gaseous (cyclopentadienyl)tris(dimethylamido)hafnium (HfCp(NMe2)3), N atom (bonded to 2 C and Hf; one of 3 alike), isolated-molecule calculation / RPBE ΔSCF on r²SCAN+rVV10 geometries (remark: its lab check passed, but lacked some of these elements) / N 1s photoelectron peak position on a vacuum-referenced binding-energy scale calibrated with one experimental line 402.89 eV / N 1s binding energy shift relative to N bonded to 3 H in gas-phase NH3 -2.63 eV